Computed values

[SevenNet-l3i5 (machine-learned potential)] Pt3S4 [Pm-3n, cubic]: formation energy = -0.22 eV/atom
[optB88-vdW] SrScCuTe3 [P2_1/m, monoclinic] (remark: doubtful: it includes the strain energy of another functional's geometry): formation energy = -1.19 eV/atom
[PET-OMat-S (machine-learned potential)] Zr2CuGe4 [Cmcm, orthorhombic]: formation energy = -0.54 eV/atom
[r²SCAN] HfSi2O6 [C2/c]: formation energy = -3.26 eV/atom
[SevenNet-l3i5 (machine-learned potential)] Rh3Cu3Ni2 [Amm2, orthorhombic]: formation energy = 0.07 eV/atom
[WC] Sc2HfZr2Co2 [P1, triclinic] (remark: doubtful: it includes the strain energy of another functional's geometry): formation energy = -0.23 eV/atom
[r2SCAN+rVV10] Ca2CdI6 [P-31m]: formation energy = -1.73 eV/atom
[rev-vdW-DF2] Rh2In2Sn [P4/mbm, tetragonal] (remark: doubtful: it includes the strain energy of another functional's geometry): formation energy = -0.14 eV/atom
[OFR2] YZnPS [R-3m] (remark: doubtful: it includes the strain energy of another functional's geometry): formation energy = -1.28 eV/atom
[r2SCAN-L] CrB-type TaB (remark: doubtful: it includes the strain energy of another functional's geometry): formation energy = -0.80 eV/atom
[SevenNet-l3i5 (machine-learned potential)] LaYAg2O2 [Imma]: formation energy = -1.91 eV/atom
[r²SCAN] TiTaNbRh [P4mm, tetragonal]: formation energy = -0.38 eV/atom